{"compound": "BaSrCrTaO₆", "space_group": "#216", "system": "at a pressure of 6 GPa", "method": "PBEsol", "remark": "not the ground state", "maximum spin magnetic moment on a single atom [Bohr magnetons]": 2.353}
{"compound": "Si5C4Ge", "space_group": "I-4", "method": "PBEsol", "elastic-constant Debye temperature T_D [K]": 894.4}
{"compound": "BaPb₃SbSe₂Br", "space_group": "#71", "method": "HSE06", "remark": "doubtful: the cell and its end members may not have kept one structure", "ΔH_mix relative to Ba₄SbSe₂Br (I4/mmm) and Pb₄SbSe₂Br (I4/mmm) [meV atom⁻¹]": 10.10}
{"compound": "LuFCl2", "space_group": "C2/c", "method": "r2SCAN", "minimum optical phonon frequency ω_min at the Γ point (imaginary modes negative) [1/cm]": 81.23, "mean electronic dielectric constant ε_∞": 3.356, "zero-frequency electronic refractive index (directional average)": 1.832}